Calculated properties

C8H12O4 (P-1) by r²SCAN+D3(BJ) (remark: doubtful) => hole effective mass mh* harmonically averaged over directions 2.446 m₀
MnPt7 (I4/mmm) by r2SCAN meta-GGA => volume per atom 15.2 Å³/atom